When a Zn atom (in C2H5OZn; bonded to O, and to 2 O of the surface) of the adsorbed product of the step O-ZnEt* + N2O → O-Zn(OEt)* + N2 (earlier: ZnEt2 binds at O-H and loses Et as C2H6) on hydroxylated w-ZnO(0001) with a bridging OH coverage of 5.6 nm⁻² (surface coverage 0.92 nm⁻²) is calculated with r2SCAN ΔSCF on r2SCAN+rVV10 geometries (remark: its lab check passed, but had no case like this; the slab has an unscreened polarization field; the product may have lower forms), the ΔBE_final(Zn 2p3/2) vs. substrate peak is 0.04 eV.